Task: estimate the a mean-field microkinetic model on r2SCAN+rVV10//rev-vdW-DF2 (worse than guessing on published processes) result for thermal ALD of RhAl on Al/Rh-terminated RhAl(110) from [RhCl(CO)2]2, then Al(C2H5)3 (doses: 10 Pa for 2 s then 100 Pa for 10 s, with 5 s purges) (remark: this model missed its lab check; growth from the precursor alone may be false; the model has no sink for the precursor's carbon, so any that stays limits growth; self-limited growth, with solid C favoured).
Answer: net Al growth per cycle (100 °C) 0.51 atoms/nm², net Rh growth per cycle (100 °C) 0.69 atoms/nm², net Al growth per cycle (200 °C) 21 atoms/nm², net Rh growth per cycle (200 °C) 21 atoms/nm², net Al growth per cycle (300 °C) 36 atoms/nm² and net Rh growth per cycle (300 °C) 28 atoms/nm²

Task: estimate the a mean-field microkinetic model on rev-vdW-DF2 (worse than guessing on published processes) result for thermal ALD of Al3Sc on Al/Sc-terminated Al3Sc(111) from ScCl3, then AlI3, then H2 (doses: 10 Pa for 2 s then 100 Pa for 10 s then 100 Pa for 10 s, with 5 s purges) (remark: this model missed its lab check; etching; that may be false, as this functional puts deposition too far uphill; the amount may depend on the film's assumed reach).
Answer: net Al growth per cycle (400 °C) -11 atoms/nm² and net Sc growth per cycle (400 °C) -3.8 atoms/nm²

Task: estimate the a mean-field microkinetic model on r2SCAN+rVV10//rev-vdW-DF2 (worse than guessing on published processes) result for thermal ALD of IrAl on Al/Ir-terminated IrAl(110) from Ir(acac)(CO)2, then Al(C2H5)3 (doses: 10 Pa for 2 s then 100 Pa for 10 s, with 5 s purges, acac: acetylacetonate) (remark: this model missed its lab check; growth from the precursor alone may be false; the model has no sink for the precursor's carbon, so any that stays limits growth; no growth of IrAl, with solid Al2O3 favoured; that may be false, as this functional puts deposition too far uphill).
Answer: net Al growth per cycle (200 °C) 0.00 atoms/nm² and net Ir growth per cycle (200 °C) 0.00 atoms/nm²

Task: estimate the a mean-field microkinetic model on r2SCAN+rVV10//rev-vdW-DF2 (worse than guessing on published processes) result for thermal ALD of CuAl2 on Al-terminated θ-CuAl2(001) from [Cu(Me-amd)]2, then Al(CH3)2Cl, then H2 (doses: 10 Pa for 2 s then 100 Pa for 10 s then 100 Pa for 10 s, with 5 s purges, Me-amd: N,N'-dimethylacetamidinate) (remark: this model missed its lab check; growth from the precursor alone may be false; the precursor already loosens a ligand as it lands; the model has no sink for the precursor's carbon, so any that stays limits growth; saturation is unsure, as dense layers rebuild the surface; no growth of CuAl2, with solid AlN favoured; that may be false, as this functional puts deposition too far uphill; not yet steady).
Answer: net Al growth per cycle (200 °C) 0.016 atoms/nm² and net Cu growth per cycle (200 °C) 0.033 atoms/nm²

Task: estimate the a mean-field microkinetic model on RPBE//rev-vdW-DF2 (worse than guessing on published processes) result for thermal ALD of CoAl on Al/Co-terminated CoAl(110) from CoCp2, then Al(N(CH3)2)3, then H2 (doses: 10 Pa for 2 s then 100 Pa for 10 s then 100 Pa for 10 s, with 5 s purges) (remark: this model missed its lab check; the model has no sink for the precursor's carbon, so any that stays limits growth; no growth of CoAl, with solid AlN favoured; that may be false, as this functional puts deposition too far uphill).
Answer: net Al growth per cycle (100 °C) 0.00 atoms/nm², net Co growth per cycle (100 °C) 0.00 atoms/nm², net Al growth per cycle (200 °C) 0.00 atoms/nm² and net Co growth per cycle (200 °C) 0.00 atoms/nm²

Task: estimate the a mean-field microkinetic model on RPBE//rev-vdW-DF2 (worse than guessing on published processes) result for thermal ALD of NiAl on Al/Ni-terminated NiAl(110) from Ni(CH2CHCH2)2, then Al(CH3)3, then H2 (doses: 10 Pa for 2 s then 100 Pa for 10 s then 100 Pa for 10 s, with 5 s purges) (remark: this model missed its lab check; growth from the precursor alone may be false; the model has no sink for the precursor's carbon, so any that stays limits growth; the cycles deposit an excess of the co-reactant's metal, with solid C favoured).
Answer: net Al growth per cycle (400 °C) 1.1 atoms/nm² and net Ni growth per cycle (400 °C) 0.00 atoms/nm²

Task: estimate the a mean-field microkinetic model on r2SCAN+rVV10//rev-vdW-DF2 (worse than guessing on published processes) result for thermal ALD of Al3Ti on Al-terminated Al3Ti(110) from TiCpCl3, then AlCl3, then H2 (doses: 10 Pa for 2 s then 100 Pa for 10 s then 100 Pa for 10 s, with 5 s purges) (remark: this model missed its lab check; the model has no sink for the precursor's carbon, so any that stays limits growth; no growth of Al3Ti, with solid TiC favoured; that may be false, as this functional puts deposition too far uphill; not yet steady).
Answer: net Al growth per cycle (300 °C) 0.00 atoms/nm², net Ti growth per cycle (300 °C) 0.00 atoms/nm², net Al growth per cycle (400 °C) -0.25 atoms/nm² and net Ti growth per cycle (400 °C) -0.050 atoms/nm²

Task: estimate the a mean-field microkinetic model on optB88-vdW//rev-vdW-DF2 (worse than guessing on published processes) result for thermal ALD of RuAl on Al-terminated RuAl(100) from Ru(EtCp)2, then Al(CH3CH(CH2)CH3)3 (doses: 10 Pa for 2 s then 100 Pa for 10 s, with 5 s purges) (remark: this model missed its lab check; depends on steps whose barriers are unknown; the model has no sink for the precursor's carbon, so any that stays limits growth; the cycles deposit an excess of the co-reactant's metal, with solid AlH3 (which is unstable to its elements at 300 °C, and so stands for an impure film) favoured; the co-reactant alone keeps depositing its own metal).
Answer: net Al growth per cycle (100 °C) 11 atoms/nm² and net Ru growth per cycle (100 °C) 0.00 atoms/nm²

Q: What does a mean-field microkinetic model on rev-vdW-DF2 (worse than guessing on published processes) give for thermal ALD of TiAl on Al-terminated γ-TiAl(110) from Ti(C6H6)2, then AlH(CH3)2 (doses: 10 Pa for 2 s then 100 Pa for 10 s, with 5 s purges) (remark: this model missed its lab check; the model has no sink for the precursor's carbon, so any that stays limits growth; saturation is unsure, as dense layers rebuild the surface; the cycles deposit an excess of the co-reactant's metal, with solid C favoured; the co-reactant alone keeps depositing its own metal)?
A: The net Al growth per cycle (400 °C) is 75 atoms/nm² and the net Ti growth per cycle (400 °C) is 0.00 atoms/nm².

Q: What does a mean-field microkinetic model on RPBE//rev-vdW-DF2 (worse than guessing on published processes) give for thermal atomic layer deposition of Al3Ta from sequential pulses of TaF5 and AlH3(N(CH3)3) on the Al-terminated Al3Ta(110) surface (doses: 10 Pa for 2 s then 100 Pa for 10 s, with 5 s purges) (remark: this model missed its lab check; some by-products' volatility is assumed; growth; the co-reactant alone keeps depositing its own metal)?
A: The net Al growth per cycle (100 °C) is 0.66 atoms/nm² and the net Ta growth per cycle (100 °C) is 0.22 atoms/nm².